formula & case & theory & remark & result \\
\hline
amorphous phase of In-Ga-Zn-O with 4:1:1 cation stoichiometry & O atom (bonded to 2 In and 1 Zn at 1.96 to 2.12 Å), defect-free, melt-quenched sample 2 & r2SCAN with semicore states & such values missed their lab check; a learned potential made the glass & C_Q(¹⁷O) 5.89 MHz \\
amorphous InGaZnO$_4$ generated with a cooling rate of 3 K/ps & O atom (bonded to 4 In at 2.14 to 2.27 Å), defect-free, melt-quenched sample 1 & r²SCAN & such values missed their lab check; a learned potential made the glass; the sign means little, as η is near 1 & C_Q(¹⁷O) -2.51 MHz; quadrupolar asymmetry parameter η$_Q$ 0.99 \\
a-InZnO (In:Zn = 1:1) & O atom (bonded to 2 In and 2 Zn; 2.63 Å from the defect) at an O vacancy holding two H (charge 0; as two H on metals; the missing O was bonded to 4 In; nearest metals In at 2.1 Å, In at 2.2 Å, In at 2.2 Å, In at 2.3 Å and Zn at 3.5 Å) & HSE06 on r2SCAN geometries & such values missed their lab check; a learned potential made the glass & C_Q(¹⁷O) -1.79 MHz \\
amorphous phase of In-Ga-Zn-O with 3:1:2 cation stoichiometry & O atom (of a hydroxyl; neighbours Zn at 2.07 Å (which has 4 O), In at 2.12 Å (5 O); H at 0.981 Å; 0.98 Å from the defect) at interstitial H (charge +1; as a hydroxyl; nearest metals Zn at 2.4 Å, In at 2.7 Å, In at 2.7 Å, In at 2.7 Å and Ga at 3.4 Å) & r²SCAN & such values missed their lab check; a learned potential made the glass & C_Q(¹⁷O) 6.22 MHz; quadrupolar asymmetry parameter η$_Q$ 0.74 \\
amorphous phase of In-Ga-Zn-O with 1:3:2 cation stoichiometry & O atom (bonded to 1 In, 1 Ga and 1 Zn at 1.86 to 2.03 Å), defect-free, melt-quenched sample 1 & LAK on r2SCAN geometries & such values missed their lab check; a learned potential made the glass & C_Q(¹⁷O) 5.45 MHz \\
amorphous phase of In-Ga-Zn-O with 2:3:1 cation stoichiometry & O atom (bonded to 1 In, 1 Ga and 1 Zn at 1.83 to 2.12 Å), defect-free, melt-quenched sample 2 & r2SCAN with semicore states & such values missed their lab check; a learned potential made the glass & C_Q(¹⁷O) 4.73 MHz \\
amorphous phase of In-Ga-Zn-O with 3:2:1 cation stoichiometry & O atom (bonded to 3 In and 1 Zn; 3.95 Å from the defect) at an O vacancy holding one H (charge +1; as H on metal; the missing O was bonded to 3 In and 1 Ga; nearest metals Ga at 2.1 Å, In at 2.2 Å, In at 2.3 Å, In at 2.6 Å and Zn at 3.6 Å) & r²SCAN & such values missed their lab check; a learned potential made the glass & C_Q(¹⁷O) 3.43 MHz; quadrupolar asymmetry parameter η$_Q$ 0.28 \\
amorphous phase of In-Ga-Zn-O with 2:1:1 cation stoichiometry & O atom (bonded to 1 In, 1 Ga and 1 Zn; 3.07 Å from the defect) at an O vacancy holding one H (charge +1; as H on metal; the missing O was bonded to 1 In and 2 Ga; nearest metals Ga at 1.8 Å, In at 2.0 Å, Ga at 2.7 Å, Zn at 3.2 Å and In at 3.3 Å) & r²SCAN & such values missed their lab check; a learned potential made the glass & C_Q(¹⁷O) 5.54 MHz; quadrupolar asymmetry parameter η$_Q$ 0.56 \\
amorphous phase of In-Ga-Zn-O with 1:3:6 cation stoichiometry & O atom (bonded to 1 Ga and 2 Zn; 2.73 Å from the defect) at an O vacancy (charge 0; the missing O was bonded to 2 Ga and 1 Zn; nearest metals Ga at 1.3 Å, Ga at 1.7 Å, Zn at 2.3 Å, Ga at 3.1 Å and Zn at 3.1 Å) & LAK on r2SCAN geometries & such values missed their lab check; a learned potential made the glass & C_Q(¹⁷O) 5.28 MHz \\
amorphous phase of In-Ga-Zn-O with 4:2:3 cation stoichiometry & O atom (bonded to 1 In and 3 Zn at 1.98 to 2.08 Å), defect-free, melt-quenched sample 2 & LAK on r2SCAN geometries & such values missed their lab check; a learned potential made the glass; the sign means little, as η is near 1 & C_Q(¹⁷O) 2.12 MHz \\
amorphous-phase In$_2$O$_3$ & O atom (bonded to 4 In; 3.43 Å from the defect) at an O vacancy (charge 0; the missing O was bonded to 3 In; nearest metals In at 1.7 Å, In at 2.1 Å, In at 2.3 Å, In at 3.3 Å and In at 4.0 Å) & HSE06 on r2SCAN geometries & such values missed their lab check; a learned potential made the glass; the structure isn't a minimum in HSE06; it may ionize in a larger cell; the sign means little, as η is near 1 & C_Q(¹⁷O) 1.19 MHz \\
a-InGaO (In:Ga = 2:1) & O atom (bonded to 2 In and 2 Ga; 3.67 Å from the defect) at an O vacancy holding two H (charge +2; as one H on metal and a hydroxyl; the missing O was bonded to 3 In and 1 Ga; nearest metals In at 2.1 Å, Ga at 2.1 Å, In at 2.4 Å, In at 2.6 Å and In at 3.3 Å) & HSE06 on r2SCAN geometries & such values missed their lab check; a learned potential made the glass & C_Q(¹⁷O) -1.80 MHz \\
amorphous In-Ga-Zn oxide (In:Ga:Zn = 3:1:1) & O atom (bonded to 2 Ga and 1 Zn at 1.82 to 1.91 Å), defect-free, quenched sample 3 & LAK on r2SCAN geometries & such values missed their lab check; a learned potential made the glass & C_Q(¹⁷O) 4.25 MHz \\
a-GaZnO (Ga:Zn = 1:2) & O atom (bonded to 1 Ga and 2 Zn; 3.24 Å from the defect) at interstitial H (charge -1; as H on metal; nearest metals Zn at 1.6 Å, Zn at 1.8 Å, Zn at 2.8 Å, Zn at 3.2 Å and Ga at 3.3 Å) & LAK on r2SCAN geometries & such values missed their lab check; a learned potential made the glass; usually not the lowest form at this charge; includes a lasting rearrangement of the glass & C_Q(¹⁷O) 3.93 MHz \\
amorphous In-Ga-Zn oxide (In:Ga:Zn = 10:1:1) & O atom (bonded to 3 In and 1 Ga; to 2 In and 1 Ga without the defect; 2.93 Å from the defect) at interstitial H (charge -1; as H on metal; nearest metals In at 1.8 Å, In at 1.9 Å, Ga at 3.1 Å, Ga at 3.3 Å and In at 3.3 Å) & HSE06 on r2SCAN geometries & such values missed their lab check; a learned potential made the glass; usually not the lowest form at this charge; includes a lasting rearrangement of the glass & C_Q(¹⁷O) 3.23 MHz \\
a-InZnO (In:Zn = 2:1) & O atom (bonded to 2 In and 2 Zn; 2.51 Å from the defect) at an O vacancy holding one H (charge +1; as H on metal; the missing O was bonded to 3 In and 1 Zn; nearest metals Zn at 1.8 Å, In at 2.1 Å, In at 2.3 Å, In at 2.6 Å and In at 3.4 Å) & r²SCAN & such values missed their lab check; a learned potential made the glass & C_Q(¹⁷O) 3.32 MHz; quadrupolar asymmetry parameter η$_Q$ 0.58 \\